Simulation summary

AsIn₂P [No. 31] | GFN1-xTB (tight binding) | Debye temperature (elastic): 213.4 K
Ge₃N₈Sn₃ [No. 5] | PET-OMat-S (machine-learned potential) | Debye temperature (elastic): 462.2 K
CaBaO4 [P21/c] | DFT-PBEsol | Debye temperature (elastic): 380.8 K
GeO₄Si [No. 65] | DFT-PBE | Debye temperature (elastic): 875.0 K
cubic O₃PbZr [No. 221] | DFT-PBE | Debye temperature (elastic): 427.5 K
Ge₂Pd₂Ru₃Si₃ [No. 65] | DFT-PBEsol | Debye temperature (elastic): 366.1 K
alpha-Ti [P63/mmc] | DFT-PBE | Debye temperature (elastic): 403.7 K [experiment: Debye temperature = 430 K (approximate)]
HfO₆SnSr₂ [No. 12] | DFT-PBE | Debye temperature (elastic): 459.4 K
Sr3CaPtO6 [R-3c] | DFT-PBE | Debye temperature (elastic): 405.9 K
ClNaO₃ [No. 11] | DFT-PBEsol | Debye temperature (elastic): 228.9 K [experiment: ClNaO3 (cubic, P213): Debye temperature = 322.3 K (298 K, from elastic constants, Hill average of room-temperature constants, ultrasonic pulse)]
As₂In₃Sb [No. 44] | PBE+D3(BJ) (remark: doubtful) | Debye temperature (elastic): 216.5 K
AlInN₅Sc₃ [No. 160] | DFT-PBE | Debye temperature (elastic): 711.6 K
Cu3Cl2Br [I4/mmm] | GFN1-xTB (tight binding) | Debye temperature (elastic): 273.2 K
2H-GeSi | DFT-PBEsol | Debye temperature (elastic): 451.6 K
Be₂Hg₂S₃Se [No. 156] | DFT-PBE | Debye temperature (elastic): 246.5 K
CdPbSSe [No. 123] | DFT-PBEsol | Debye temperature (elastic): 227.2 K